| compound | space group | theory | result |
|---|---|---|---|
| Kr | R-3m | rev-vdW-DF2 | volume per atom 45.6 Å³ per atom |
| CuSiP2 | I-42d | r2SCAN-L | calculated energy gap 0.00 eV |